Calculated properties

crystal, symmetry, functional, lowest Γ-point phonon frequency excluding acoustic modes (imaginary reported as negative) [cm^-1]
Ba2SnTiO6, "Pmm2, orthorhombic", DFT-PBE, -228.2